We ran HSE06 (partly with r²SCAN force constants) + T-matrix and Boltzmann transport on Ta on B's site in zinc-blende BP [F-43m] (neutral, 2 unpaired electrons, 1e20 defects/cm³) (remark: the same calculation in r2SCAN missed its lab check; leaves out scattering by the defect's spin or reorientation; from a small supercell, whose images affect the defect strongly) and found that its average inverse relaxation time for phonon-defect scattering at 1.5 THz is 2.9 ns⁻¹, its average inverse relaxation time for phonon-defect scattering at 2 THz is 37 ns⁻¹, its average inverse relaxation time for phonon-defect scattering at 3 THz is 91 ns⁻¹, its average inverse relaxation time for phonon-defect scattering at 4 THz is 38 ns⁻¹, its average inverse relaxation time for phonon-defect scattering at 6 THz is 140 ns⁻¹ and its average inverse relaxation time for phonon-defect scattering at 8 THz is 190 ns⁻¹.